{"compound": "gaseous InF2⁻", "system": "singlet, anion of: indium difluoride", "method": "ωB97X-D3(BJ)", "In–F distance (center to ligand) [Å]": 2.080, "angle subtended at In by two F atoms [degrees]": 97}
{"compound": "gaseous InF3(NHMe2)", "system": "name: (dimethylamine)trifluoroindium", "method": "ωB97X-D3(BJ)", "In–F distance (center to ligand) [Å]": 1.957, "R_In–N [Å]": 2.229, "smallest F–In–F valence angle [degrees]": 117, "widest F–In–F angle [degrees]": 119, "narrowest F–In–N angle [degrees]": 96, "max. bond angle F-In-N [degrees]": 100}
{"compound": "intermediate minimum on the potential energy surface for the gas-phase ligand exchange InF3 + BH3 → InHF2 + BH2F", "system": "singlet, both breaking and forming bonds present", "method": "ωB97X-D3(BJ)", "In–F distance (bond broken in the reaction) [Å]": 2.19, "MBO of the In–F bond that breaks in the reaction": 0.28, "B–H distance (bond broken in the reaction) [Å]": 1.44, "MBO of the B–H bond that breaks in the reaction": 0.47, "In-H bond distance (bond that forms during the reaction) [Å]": 1.81, "Mayer bond order for the indium–hydrogen bond established in the course of the reaction": 0.49}
{"compound": "product complex (PC) for the ligand exchange InF3(g) + AlH3(g) → InHF2(g) + AlH2F(g)", "system": "2S+1 = 1", "method": "ωB97X-D3(BJ)", "In–F distance (bond broken in the reaction) [Å]": 3.77, "MBO of the In–F bond that breaks in the reaction": 0.00, "Al–H distance (bond broken in the reaction) [Å]": 4.09, "MBO of the Al–H bond that breaks in the reaction": 0.00, "In-H bond distance (bond that forms during the reaction) [Å]": 1.68, "Mayer bond order for the indium–hydrogen bond established in the course of the reaction": 0.97}